First-principles data

1. Tl₂PtSe₄ (thallium platinum selenide) (I4/m): vdW-DF-cx mass per unit volume 7.62 g/cm3, decomposition energy ΔEd (compound minus competing phases) 125 meV per atom
2. MgAu9 (P2/m), (110) surface: r²SCAN surface energy per unit area 0.7 J/m²
3. tantalum-doped MoS₂ containing 25 mol% WS₂, with a dopant concentration of 10^18.5 cm⁻³, after growth in 10^−4 bar of hydrogen at 1100 °C and anion share 0.6 followed by annealing at 675 °C: r2SCAN (remark: hydrogen from H2 or its compound with the anion, whichever gives it the lower chemical potential) log10 of the p-type carrier density in 1/cm³ 18.00, base-10 logarithm of the equilibrium solubility in cm⁻³ 20.86, chemical-potential supersaturation -1.25 eV
4. Y2Fe (I4/mcm): GGA-PBE mass per unit volume 5.39 g/cm3, cohesive energy (E_coh) 4.34 eV atom⁻¹, DOS(EF) 1.32 per eV per atom
5. NdTa₃S₆ (neodymium tantalum sulfide) (P6₃22): r²SCAN ΔHf -1.6 eV atom⁻¹
6. ZnSnS₃ (zinc tin sulfide) (Cmc2₁): r2SCAN+rVV10 V/N 22 Å³ per atom
7. corundum-type Mg₄Nb₂O₉: r²SCAN magnetization M 0.0 Bohr magnetons per atom
8. Ba₃PdO (barium palladium oxide) (R3̄c), (0001) surface plane: r2SCAN+rVV10 surface energy per unit area 0.6 J/m²